Simulation summary

When monoclinic Bi₄CaO₈Sr in Cm (+1.2% equibiaxial strain in (100)) is calculated with PET-OMAD-S+D3(BJ) (machine-learned potential) (remark: without LO-TO splitting), the highest-frequency Γ mode without LO–TO splitting is 654 cm-1.
We ran GGA-PBEsol on trigonal Al₂InN₃ in P3̄m1 ([11̄00] axis strained uniaxially by +3%) and found that its cell volume per atom is 9.9 Å3/atom.
When orthorhombic BaN₃Re in Cmcm is calculated with HSE06, the ΔEf is -0.25 eV/atom.
We ran rMGGAC on orthorhombic Al₄BaS₄Se₄Sr in C222 and found that its hole effective mass mh* harmonically averaged over directions is 0.899 m0.
We ran HSE06 on tetragonal AlNSc₂Zr in P4/mmm and found that its calculated electronic band gap is 0.00 eV.
We ran HSE06 on rhombohedral Al₂Ga₃NSb₄ in R3m and found that its ΔEf is 0.03 eV/atom.
We ran PET-OMat-S (machine-learned potential) on rhombohedral C₂HfNb in R3̄m (+3% equibiaxial strain in (112̄0)) and found that its strain-induced change in total energy is 33.66 meV/atom and its half-trace of the in-plane stress tensor (compression negative) is 14.52 GPa.
We ran LDA on orthorhombic Hf₆Se₃Te in Amm2 and found that its DOS near EF (about ±0.4 eV) is 0.449 states/eV per atom.
We ran PET-MAD-S 1.6 (machine-learned potential) on trigonal IInO₆Sr in P312 (constrained to the RaInO₆I lattice) and found that its min. optical phonon freq. at Γ (imag. as negative) is 90.72 cm-1.
We ran optB88-vdW on orthorhombic Rh₅Ti in Cmmm and found that its calculated electronic band gap is 0.00 eV.
When hexagonal InPd₂Sr in P6₃/mmc ([112̄0] axis strained uniaxially by +1%) is calculated with LDA, the cell volume per atom is 21.8 Å3/atom.
We ran GGA-PBEsol on K3MgCoBiO6 in C2 (remark: without LO-TO splitting) and found that its highest-frequency Γ mode without LO–TO splitting is 488 cm-1.